First-principles data

Calculations on Mo₃Ba₄O₁₀ in I4/mmm, no. 139 with r2SCAN meta-GGA yield a mean surface energy of the equilibrium morphology of 0.85 J/m^2, a relative area of the most exposed facet family in the Wulff construction of 53 %, an equilibrium crystal shape (ECS) flatness of 2.16, an elongation of the Wulff polyhedron of 1, an equilibrium morphology sphericity of 0.81 and a 5 nm particle formation energy of -2.559 eV/atom. With r2SCAN+rVV10, we obtain for AlGaCuAgS₄ in P222₁, no. 17 a formation enthalpy of -0.78 eV/atom. With r2SCAN+rVV10, we obtain for GaMgP₁₂ON₂₁ in P2₁/m, no. 11 a formation enthalpy of -0.68 eV/atom. Calculations on Tm₁₂SbTe₂₀ in P2/m, no. 10 with r2SCAN+rVV10 yield an atomic volume of 33.4 Å3/atom. With r2SCAN meta-GGA, we obtain for the (01-11) face of BiY₂O₂ in P-3m1, no. 164 a non-dissociative H₂ adsorption energy with the r2SCAN functional of -0.09 eV. With r2SCAN meta-GGA, we obtain for the (20-23) face of OsRe₃ScHo in P6₃mc, no. 186 a surface energy per unit area of 2.69 J/m^2. With r2SCAN meta-GGA, we obtain for CoMgSi in P4/nmm, no. 129 an atomic volume of 14.4 Å3/atom. Calculations on AlMg₂CaSrLiN₄ in P2₁/m, no. 11 with r2SCAN meta-GGA yield a formation enthalpy of -1.04 eV/atom.